gaseous Pt(CO)2(NCMe) (name: (acetonitrile)dicarbonylplatinum) was studied in ωB97M-V//ωB97X-D3(BJ), where its Pt 5d component of the MO emptied upon vertical ionization equals 38 %, its N 2p component of the MO emptied upon vertical ionization equals 23 %, its C 2p component of the MO emptied upon vertical ionization equals 13 % and its r$_{rms}$ of the orbital vacated on vertical ionisation equals 1.8 Å.